According to r2SCAN+rVV10, monoclinic hydrazinium pentazolate ((N2H5)(N5)) in P2_1/c, No. 14 has a distance to the next valence band of 0.00 eV. According to r2SCAN+rVV10, triclinic C12H28O4P2PtS4 in P-1, No. 2 has a distance to the next valence band of 0.12 eV. According to r2SCAN+rVV10, monoclinic YAlSe3 in Cm, No. 8 has a distance to the next valence band of 0.04 eV. According to r2SCAN meta-GGA, cubic LiTl2ScF6 in Fm-3m, No. 225 has a distance to the next valence band of 0.00 eV.